Calculated properties

Bi2O2Se (C2/c), Se vacancy
functional: r²SCAN+rVV10 with HSE06 band edges
remark: further charges may be stable; From another starting structure this defect rearranged the whole cell, so a lower form exists, its energies are upper limits, and its levels may be wrong
(2+/+) charge transition level above the VBM: 1.60 eV
(2+/+) charge transition level below the CBM: 0.01 eV
(+/0) charge transition level above the VBM: 1.61 eV
(+/0) charge transition level below the CBM: 0.00 eV

Ca4Nb2O9 (No. 14), calcium vacancy, site 4e at 0.41 0.05 0.16
functional: r²SCAN with HSE06 band edges
remark: By its imaginary polar vibration the perfect crystal would distort at 0 K, and these numbers are for the undistorted form
(4+/3+) charge transition level above the VBM: 0.48 eV
(4+/3+) charge transition level below the CBM: 4.12 eV
(3+/2+) charge transition level above the VBM: 0.79 eV
(3+/2+) charge transition level below the CBM: 3.82 eV
(2+/-) charge transition level above the VBM: 1.39 eV
(2+/-) charge transition level below the CBM: 3.22 eV